First-principles data

formula & space group & system & theory & remark & result \\
\hline
Ba$_{9}$TeSe$_{2}$ & C2/m & - & r2SCAN & - & mean density of states in a window of roughly ±0.4 eV centred on E$_{F}$ 1.216 states/eV per atom; Voigt–Reuss–Hill shear modulus 4.51 GPa; polycrystalline Young's modulus (Hill) 12.16 GPa; Γ-point frequency of the computational cell's topmost phonon branch 115.5 cm^-1; mixing energy relative to Ba$_{3}$Se and Ba$_{3}$Te in the R$\bar{3}$m structure 3.602 meV/atom; Voigt-Reuss-Hill Poisson ratio ν$_{VRH}$ 0.348 \\
TiPt2 & Cmcm & - & OFR2 & - & mean density of states in a window of roughly ±0.2 eV centred on E$_{F}$ 0.839 states/eV per atom \\
TiRu$_{3}$C$_{2}$N$_{2}$ & I4/mmm & - & PBEsol & without LO-TO splitting & highest optical phonon frequency at Γ 481 cm^-1 \\
Ir-Cu-Zn compound Ir$_{2}$CuZn & P4mm & - & PBEsol & - & lowest optical-branch frequency at the BZ center (negative for an imaginary mode) 110.5 cm^-1 \\
Au-In-Sn compound AuInSn & P4$_{2}$/mmc & - & LDA (VWN) & - & calculated bandgap 0.00 eV \\
R-Nb$_{2}$O$_{5}$ & - & -1% strain applied along the [001] axis & PBEsol & - & strain-induced change in total energy 1.021 meV/atom; uniaxial stress (+ tensile, − compressive) -2.439 GPa \\
Ta-Nb compound TaNb$_{4}$ & R$\bar{3}$m & using the TaMo$_{4}$ cell parameters & HSE06 & - & mean density of states in a window of roughly ±0.2 eV centred on E$_{F}$ 1.014 states/eV per atom \\
Cu$_{2}$HfAs$_{2}$ (copper hafnium arsenide) & P$\bar{3}$m1 & - & PBEsol & - & compression modulus 127 GPa \\